First-principles data

## cubic aluminum antimonide (space group #216), Sb-site Ge, q = -1
r2SCAN results
germanium–aluminum distance for the 4 closest aluminum neighbors: 2.47 Å
Ge–Al stretching force constant for the 4 nearest Al neighbors: 6.0 eV/Å²